Calculated properties

formula & symmetry & case & functional & remark & ballistic quantum conductance at ΔE$_{F}$ = -0.2 eV [G₀] & ballistic quantum conductance at ΔE$_{F}$ = -0.1 eV [G₀] & ballistic quantum conductance at ΔE$_{F}$ = +0.1 eV [G₀] & ballistic quantum conductance at ΔE$_{F}$ = +0.2 eV [G₀] \\
\hline
Ir & Fm-3m & free-standing 0.84 nm diameter [100] nanowire, 15 atoms per repeat, 300 K, current along the wire & PBEsol on rescaled r2SCAN geometries & not checked against measurements; the relaxation wasn't fully converged; functionals differ widely on its moments & 7.45 & 9.44 & 9.25 & 9.28 \\